First-principles data

Within PBEsol Born-Oppenheimer dynamics with relativistic knock-on kinematics, an atom of thallium dislodged from its site in a GaAs lattice held at −0.2% strain is found to have a critical electron energy for knock-on displacement of 504 keV. Within PBEsol Born-Oppenheimer dynamics with relativistic knock-on kinematics, Tl knocked out of InP is found to have a critical electron energy for knock-on displacement of 495 keV.